Computed values

Q: What does SCAN give for aluminium orthophosphate [#187]?
A: The theoretical density is 2.25 g/cm^3.
Measurements on AlPO4 (berlinite, P3121) find a density of 2.56 g/cm³.

Q: What does r2SCAN give for FePd<sub>7</sub> [#139]?
A: The theoretical density is 11.34 g/cm^3, the signed distance to the hull of all other phases (positive above) is 5 meV/atom, the cohesive energy of the solid is 4.28 eV atom⁻¹ and the N(E<sub>F</sub>) is 0.73 per eV per atom.

Task: estimate the r2SCAN+U result for La2Cu2O5 [P42/m].
Answer: theoretical density 6.57 g/cm^3 and signed distance to the hull of all other phases (positive above) 24 meV/atom

Task: estimate the r2SCAN result for chromium monoselenide [#139].
Answer: theoretical density 4.74 g/cm^3, signed distance to the hull of all other phases (positive above) 173 meV/atom and cohesive energy of the solid 3.55 eV atom⁻¹
Measurements on CrSe (hexagonal, P63/mmc) find a density of 6.1 g/cm³ (298 K).

Task: estimate the r2SCAN+U result for Zn<sub>3</sub>VO<sub>5</sub> [#4].
Answer: theoretical density 4.59 g/cm^3 and signed distance to the hull of all other phases (positive above) 69 meV/atom

Task: estimate the r2SCAN result for MnCd [#221].
Answer: theoretical density 7.65 g/cm^3, signed distance to the hull of all other phases (positive above) 72 meV/atom, cohesive energy of the solid 2.08 eV atom⁻¹ and N(E<sub>F</sub>) 0.43 per eV per atom

Task: estimate the r2SCAN+rVV10 result for BeMoO4 [P-1].
Answer: theoretical density 3.61 g/cm^3, signed distance to the hull of all other phases (positive above) 35 meV/atom and cohesive energy of the solid 5.91 eV atom⁻¹

Task: estimate the r2SCAN result for MgMn<sub>3</sub>GeSe<sub>2</sub> [#129].
Answer: theoretical density 4.47 g/cm^3, signed distance to the hull of all other phases (positive above) 91 meV/atom and cohesive energy of the solid 3.58 eV atom⁻¹

Task: estimate the r2SCAN+U result for Gd<sub>2</sub>Mn<sub>2</sub>O<sub>7</sub> [#36].
Answer: theoretical density 7.18 g/cm^3 and signed distance to the hull of all other phases (positive above) 68 meV/atom

Task: estimate the r2SCAN+rVV10 result for Ga<sub>3</sub>Te<sub>2</sub> [#164].
Answer: theoretical density 5.39 g/cm^3, signed distance to the hull of all other phases (positive above) 23 meV/atom, cohesive energy of the solid 3.13 eV atom⁻¹ and N(E<sub>F</sub>) 0.05 per eV per atom

Task: estimate the r2SCAN result for YRhTiO<sub>5</sub> [#36].
Answer: theoretical density 5.11 g/cm^3, signed distance to the hull of all other phases (positive above) 151 meV/atom and cohesive energy of the solid 6.20 eV atom⁻¹

Task: estimate the r2SCAN result for HfCuAg2 [Pmmn].
Answer: theoretical density 11.41 g/cm^3, signed distance to the hull of all other phases (positive above) 122 meV/atom, cohesive energy of the solid 3.97 eV atom⁻¹ and N(E<sub>F</sub>) 0.48 per eV per atom

Task: estimate the r2SCAN+U result for Ni<sub>2</sub>Sc<sub>2</sub>O<sub>5</sub> [#36].
Answer: theoretical density 5.21 g/cm^3

Task: estimate the r2SCAN result for Sr<sub>2</sub>Ge<sub>2</sub>Si [#11].
Answer: theoretical density 4.43 g/cm^3, signed distance to the hull of all other phases (positive above) 26 meV/atom, cohesive energy of the solid 3.76 eV atom⁻¹ and N(E<sub>F</sub>) 0.22 per eV per atom

Task: estimate the r2SCAN result for ZnGa<sub>2</sub>O<sub>2</sub> [#14].
Answer: theoretical density 5.53 g/cm^3, signed distance to the hull of all other phases (positive above) 114 meV/atom, cohesive energy of the solid 3.87 eV atom⁻¹ and N(E<sub>F</sub>) 0.07 per eV per atom

Task: estimate the r2SCAN result for delta-iron monoselenide.
Answer: theoretical density 6.33 g/cm^3, signed distance to the hull of all other phases (positive above) 152 meV/atom and cohesive energy of the solid 3.86 eV atom⁻¹
In the lab, it shows a density of 6.7 g/cm³ (hexagonal, 298 K). In the lab, FeSe (P4/nmm) shows a cohesive energy of 707 kJ/mol (heats of formation).